{"formula": "tetragonal CsAuCl3 perovskite", "xc": "r2SCAN+rVV10 shifted to the HSE06 gap", "refractive index at 589 nm (across c)": 1.72, "refractive index at 589 nm (along c)": 2.04}